Simulation summary

cubic Cu in Fm-3m, atomic phosphorus adsorbed on the (111) surface, stepped (332) slab, no reconstruction, step type: B (close-packed, triangular microfacet), terrace width: 11.7 Å, line density: 1 P per 7.6 Å of step, site: step, P–Cu bonds: 1 foot + 2 edge + 2 terrace
functional: GGA-PBEsol
height h above the ideal (unrelaxed) step edge: -0.29 Å
lateral offset from the unrelaxed step edge toward the lower terrace: 1.93 Å
d_min(P-Cu): 2.28 Å

GeTe in R3m, polar rhombohedral structure, in shear on (0001) along [-12-10], other stresses relaxed
functional: r2SCAN meta-GGA
stiffness of the softest long-wavelength acoustic mode at a shear strain of 5.2%: 4.6 GPa

clean AlN(10-10) surface, neutral B atom on Al's site, 1.23 nm² supercell
functional: r2SCAN+rVV10
Bader charge of B in the top atomic layer: 2.22 e
q(B) from Bader partitioning, layer 2: 2.23 e
Bader atomic charge of B in layer 3: 2.18 e
atoms-in-molecules charge of B, fourth atomic layer: 2.19 e
Bader partial charge on boron in the 6th atomic layer: 2.18 e

Co substituting for Si at the (101) twin boundary in MnP-type NiSi, one solute atom per 1.01 nm²
functional: RPBE
remark: not checked against measurements; the fracture surfaces are metastable
Rice-Wang change in cleavage work per impurity atom (negative when embrittling), impurity left in place on cleavage: -0.33 eV

interstitial Si near the interface of HfO2/SiO2 on Si(001), 2.2 Å into the amorphous SiO2 from interface 2, the first interface of SiO2 with HfO2, bonded to 4 O at charge +2, bonded to 2 O at charge 0
functional: HSE06 hybrid DFT
remark: one site in one model; shallow levels aren't counted; includes a wider rearrangement of the stack; the defect moves or rebonds away from this site; its depth differs with its charge
stable charge state at the Si VBM: 2 e
charge state of lowest formation energy at the Si conduction band minimum: 0.00 e

amorphous In-Ga-Zn oxide (In:Ga:Zn = 1:4:1), Zn atom (bonded to 3 O; to 4 O without the defect; 3.38 Å from the defect) at an O vacancy holding one H (charge +1; as H on metal; the missing O was bonded to 1 In and 2 Ga; nearest metals Ga at 2.0 Å, In at 2.1 Å, Ga at 2.2 Å, Ga at 3.1 Å and In at 3.6 Å)
functional: HSE06 on r2SCAN geometries
remark: such values missed their lab check; a learned potential made the glass
⁶⁷Zn quadrupole coupling C_Q (eQV_zz/h): 47.0 MHz

amorphous InGaZnO4 with a low mass density of 5.53 g cm⁻³, O atom (bonded to 1 In and 2 Ga; 3.09 Å from the defect) (the higher in coupling of 2 such) at an O vacancy with one H 2.7 Å away (charge -1; as H on metal; the missing O was bonded to 1 Ga and 2 Zn; the metals nearest to the vacant site are Ga at 1.4 Å, Zn at 1.8 Å, Ga at 2.9 Å, Zn at 3.4 Å and Ga at 3.7 Å)
functional: LAK on r2SCAN geometries
remark: such values missed their lab check; a learned potential made the glass; metals trap two of the electrons, and in HSE06 such forms are almost never as stable as charge +1
NQCC C_Q for ¹⁷O: 5.28 MHz

CoH(PF3)3* → CoH(PF3)2* + PF3* on Co/Si-terminated CoSi2(110)
functional: harmonic transition-state theory on rev-vdW-DF2
remark: this method missed its lab check on barriers
log10(k1/s⁻¹), forward step, T = 200 °C: 5.1
log10(k1/s⁻¹), forward step, T = 300 °C: 6.6
log10(k1/s⁻¹), forward step, T = 400 °C: 7.6
300 °C reverse rate constant per site at unit coverages, log10(k/s⁻¹): 0.9

fluorinated m-HfO2(-111), F areal density 18.3 × 10¹⁴ cm⁻², reaction Hf(acnac)3* + F* → Hf vacancy + HfF(acnac)3(g) (acnac = 4-iminopent-2-en-2-olate) at a top Hf atom (originally bonded to 6 F; already out on the surface, 6.3 Å from its lattice site), rebuilt surface, 1.31 nm² simulation cell
functional: ωB97M-V//r2SCAN+rVV10
remark: not checked against measurements; crowded by its periodic images; includes a rearrangement of the surface; the surface has many rebuilt forms, and lower ones may exist; the surface is metastable, as it has a lower form
ΔE_des of the etch product: 4.20 eV

adjacent Co-on-W and O-on-Se substitution pair in suspended monolayer 2H-WSe2
functional: rev-vdW-DF2
remark: not checked against measurements
pairing energy for neutral defects (isolated defects minus complex): 0.31 eV

reaction Ti(CH3CH(CH3)O)4* → Ti(CH3CH(CH3)O)3(CH3C(CH3)O)* + H* on Si-terminated C54-TiSi2(111) precovered with 8.8 Si per nm², supercell area of 1.82 nm²
functional: harmonic transition-state theory on rev-vdW-DF2
remark: this method missed its lab check on clean surfaces' barriers; the barrier may be too high, as the path starts above the reactants' lowest state; the search may have missed a lower arrangement of the layer; may be too fast, as any rise to the separated fragments isn't counted
log10(k1/s⁻¹), forward step, T = 200 °C: -4.0
log10(k1/s⁻¹), forward step, T = 300 °C: -1.0
log10(k1/s⁻¹), forward step, T = 400 °C: 1.1
log10 γ at 300 °C, γ = reaction probability per gas-surface collision: -6.2

orthorhombic Ir1 Si1 in Pnma, F bound to the Si vacancy, F adjacent to 4 Ir
functional: r2SCAN meta-GGA
remark: not checked against measurements
Eb of interstitial F to the vacancy (no ZPE, Eb > 0 for attraction): 2.20 eV
ZPE-corrected binding energy of interstitial fluorine to the vacancy (positive for attraction): 2.23 eV

amorphous phase of In-Ga-Zn-O with 3:1:1 cation stoichiometry, Ga atom (bonded to 4 O at 1.81 to 1.89 Å), defect-free, melt-quenched sample 5
functional: r2SCAN meta-GGA
remark: such values missed their lab check; a learned potential made the glass; the sign means little, as η is near 1
⁷¹Ga quadrupole coupling constant (C_Q): 14.0 MHz
η (EFG): 0.95

AlN(0001), with NH2 on three in four of the top Al atoms and NH3 on the rest, then modified (NH2 replaced by F: 1.0 per nm²), recoil ejection of F from the surface, individual trajectory of fluorine recoiling perpendicularly outward from 0.80 Å below the slab's highest atom, initial kinetic energy 9.106 eV, 1 F–Al bond to the surface, 0 K, 1.00 nm² cell
functional: r2SCAN molecular dynamics
peak restoring force on F: 2.59 eV/Å
height gained by the fluorine atom at the force maximum: 0.45 Å
θ_exit (from the surface normal, as the F comes clear): 1 degrees
E_kin,∥(F) on clearing the surface: 0.00 eV
Ek(slab) when the F gets clear of the surface: 0.47 eV
largest displacement of any substrate atom when the fluorine atom breaks free of the surface: 0.47 Å

amine-functionalized monoclinic HfO2(001) (3.8 bridging NH2 per nm², 3.8 bridging OH per nm²), band of the Hf-Cl stretch of Cl bonded to Hf (the higher in wavenumber of 2 such; one mode per cell) at the reacting site after the step N-H* + HfCl4 → N-HfCl3* + HCl, 1.1 nm² surface cell
functional: rev-vdW-DF2
remark: not checked against measurements; the product may have lower forms
IR intensity per cell with the field normal to the surface: 16 km/mol

hexagonal Nb1 Si2 in P6_222, vacancy-mediated Sc diffusion, Nb sublattice, paired with V_Nb, rich limits at the elemental references or the onset of spontaneous vacancy formation, other compounds not considered
functional: PBEsol on r2SCAN geometries
remark: the same calculation in r2SCAN missed its lab check; an upper bound; diffusion in real samples may be far faster
Nb-rich activation energy for diffusion via equilibrium vacancies: 8.75 eV
Si-rich activation energy for diffusion via equilibrium vacancies: 6.78 eV